compound	symmetry	system	theory	remark	highest phonon wavenumber at q = 0 (without LO–TO splitting) [cm^-1]
ScZnAlO4	R3m	-1.2% uniaxial strain along [0001]	DFT (PBEsol)	without LO-TO splitting	713
Mg3Te7Zn4	R3m	-	SevenNet-l3i5 (machine-learned potential)	without LO-TO splitting	252
B2Co3Sc	P6/mmm	+3% uniaxial strain along [11-20]	MACE-MPA-0 (machine-learned potential)	without LO-TO splitting	693
AlCuPtTi	F-43m	-	EAM (force field)	without LO-TO splitting	235
Mo2P3	P-6m2	+1.5% biaxial strain in the (0001) plane	HSE06 hybrid DFT	without LO-TO splitting	585
CuGaNiPd	I-4m2	-	DFT (PBEsol)	without LO-TO splitting	247
Lu2Ni3Rh	R-3m	-	PET-OMat-S (machine-learned potential)	without LO-TO splitting	282
MoPt2-type Pt2V	-	+1% biaxial strain in the (001) plane	r2SCAN meta-GGA	without LO-TO splitting	218
Al2ZnZr	P4/mmm	-	PET-OMat-S (machine-learned potential)	without LO-TO splitting	318
Co2NiCdN	P4/mmm	on the lattice of Co2NiZnN	r2SCAN meta-GGA	without LO-TO splitting	655
CdZn3Te4	P-43m	on the lattice of PbZn3Te4	DFT (PBEsol)	without LO-TO splitting	155
RuIrCu	P4/nmm	-	PET-OMat-S (machine-learned potential)	without LO-TO splitting	235
HgMg3S6Zn2	P3m1	-	r2SCAN meta-GGA	without LO-TO splitting	412
Mn5Si	Cmmm	at 4 GPa	DFT (PBEsol)	without LO-TO splitting	401
MgSe2Te3Zn4	R3m	-2% uniaxial strain along [1-100]	r2SCAN meta-GGA	without LO-TO splitting	307
CuInPt2	Cmmm	-	r2SCAN meta-GGA	without LO-TO splitting	210
Ge2Mn2Y	I4/mmm	-	DFT (PBEsol)	without LO-TO splitting	302
Cl2F4K2S	I4/m	-	DFT (PBEsol)	without LO-TO splitting	493
AsGa4P2Sb	Pmm2	-	DFT (PBEsol)	without LO-TO splitting	336
HfK2Se4Sn	P2/m	+2.25% shear strain between [100] and [010]	PET-MAD-S 1.6 (machine-learned potential)	without LO-TO splitting	190
Cu3Hf2Rh	P4mm	at 16 GPa	DFT (PBEsol)	without LO-TO splitting	236
CCuLa2Rh	P4/mmm	-	DFT (PBEsol)	without LO-TO splitting	754
Be2CdTe5Zn2	I-4m2	-	HSEsol	without LO-TO splitting	493
Au3NbTe4	P-43m	-	r2SCAN meta-GGA	without LO-TO splitting	226